## CaYPd4Si2P2 (space group Pmn21), 2 + 2 superlattice
r2SCAN meta-GGA results
mean distance from Y to its 16 nearest neighbours: 3.165 Å